Calculated properties

When ordered In0.5Al0.25Ga0.25P0.75As0.25 (space group Cm, No. 8) is calculated with r2SCAN, the B0 is 75 GPa. We ran PBEsol on indium substituting for zirconium (In_Zr) in ordered Ba0.5Sr0.5Hf0.5Zr0.5O3 (space group P4/mmm, No. 123) (1 of 4 replaced) and found that its a-axis length is 4.146 angstrom, its length of lattice vector c is 16.63 angstrom, its average nearest-neighbor distance at the 6-coordinate dopant site is 2.122 angstrom and its volumetric strain based on volume per atom is 0.513 %. When a neutral Sn vacancy in SnSi3 (space group P-4m2) (32-atom cell, Si-rich) is calculated with MACE-MPA-0 (machine-learned potential), the E_form is 2.28 eV. When a neutral phosphorus self-interstitial (P_i) in ordered Ga0.5Al0.5P0.25As0.75 (space group P3m1, No. 156) (relative to the pure elements, supercell of 32 atoms) is calculated with LDA (remark: doubtful: it includes the strain energy of another functional's geometry), the E_form is 2.19 eV.